hydroxyl-terminated α-Al2O3(0001) at a bridging OH coverage of 15.3 nm⁻², Cl atom (in ClH2Si; bonded to Si; accepting an H bond from O) of the adsorbed product of the step O-H* + SiH2Cl2 → O-SiH2Cl* + HCl, coverage 0.73 per nm² by HSE06 ΔSCF on r²SCAN+rVV10 geometries (remark: its lab check passed, but had no case like this; the product may have lower forms) -> BE(Cl 2p3/2) relative to E_vac of the surface prior to adsorption (single-line experimental calibration) 204.26 eV
a free-standing (0001) film of 6 cation layers cut from wurtzite (P63mc) AlN, 2×2 cell, with 2 × (NH2⁻ added on the positive face and H⁺ added on the negative face) per 33 Å² cell by r²SCAN+rVV10 (remark: not checked against measurements) -> effective coordination number in cation layer 1, counted from the positively polarized surface 3.7, effective coordination number in cation layer 2, counted from the positively polarized surface 3.8, effective coordination number in cation layer 3, counted from the positively polarized surface 3.8, effective coordination number in cation layer 4, counted from the positively polarized surface 3.9, effective coordination number in cation layer 5, counted from the positively polarized surface 3.9, effective coordination number in cation layer 6, counted from the positively polarized surface 3.8
InGaZnO4 (P2/m), Hf on In's site next to interstitial O, Ga and Zn ordered in rows, charge +1, C1 but nearly Cs symmetry, atom: the defect's O, with 1 O, 1 Ga and 1 Hf as neighbours by r2SCAN -> largest principal self-force constant with all other atoms frozen 30.0 eV/Å², middle eigenvalue of the on-site force-constant matrix with all other atoms held fixed 14.5 eV/Å², smallest eigenvalue of the on-site force-constant matrix with all other atoms held fixed 2.74 eV/Å²
the gas-phase ion-pair formation e⁻ + CFBr2 → CFBr⁺ + Br⁻ + e⁻ by CCSD(T)//ωB97X-D3(BJ) (remark: not checked against measurements) -> 0 K thermochemical limit for the reaction 8.44 eV